formula	space group	case	theory	remark	result
beta-molybdenum disilicide	-	Li_i	r²SCAN with HSE06 band edges + a hydrogenic model with r²SCAN's band mass	an unsure finite-size correction; a lower state may be missing; this method missed its lab check	(+/0) thermodynamic transition level above the valence band edge 0.54 eV; (+/0) thermodynamic transition level below the conduction band edge 0.00 eV
monoclinic hafnia	No. 14	P_O, O site in a shell of 3 Hf, mean radius 2.08 Å, charge states 0 and -1 with net moments of 1 μB and 0 μB respectively	HISS	one charge is never the lowest (negative U); this method missed its lab check	(0/-) thermodynamic transition level above the valence band edge 3.88 eV; (0/-) thermodynamic transition level below the conduction band edge 2.69 eV
α-quartz silica	No. 154	V_Si, spin magnetic moments of 1 and 0 μB in charge states -3 and -4, respectively, metastable in charge state -4	HISS	an unsure charge correction; this method missed its lab check	(3-/4-) thermodynamic transition level above the valence band edge 5.83 eV; (3-/4-) thermodynamic transition level below the conduction band edge 3.15 eV
Hf substitutional at the Mo site of freestanding single-layer 2H-MoTe2	-	-	HSE06	a charge is only barely stable; such values missed their lab check	(+/0) thermodynamic transition level above the valence band edge 0.02 eV; (+/0) thermodynamic transition level below the conduction band edge 1.55 eV; defect level ε(+1/0) with respect to the vacuum level -5.19 eV